Simulation summary

crystal  system  theory  result
the gas-phase abstraction RhH(PF3)4 + H → Rh(PF3)4 + H2  -  ωB97X-D3(BJ)  d(Rh-H) for the reacting bond of reactant 1 1.59 angstrom; Mayer bond order (MBO) of the reactive Rh–H bond in the first reactant 0.77; Hirshfeld partial charge on the Rh atom of the first reactant -0.02 e
RhH(CO)4···F pre-reaction complex for gas-phase abstraction leading to Rh(CO)4 + HF  doublet state  ωB97X-D3(BJ)  r_Rh–H (bond cleaved in the reaction) 1.56 angstrom; Rh-H Mayer bond order (bond broken by the reaction) 0.88; d(F–H) for the bond formed by the reaction 2.54 angstrom; bond order (Mayer) of the F–H bond formed on going from reactants to products 0.00